First-principles data

Task: estimate the PET-OMat-S (machine-learned potential) result for the Fe-Co-Ni-Pd compound Fe6Co4NiPd [I4/mmm].
Answer: K0 171 GPa